DFT results

1. Ga3NaN3H (No. 160): hybrid DFT (HSE06) calculated lowest direct bandgap 0.91 eV, density ρ 4.87 g/cm^3, energy above the lowest-energy combination of other phases 30 meV per atom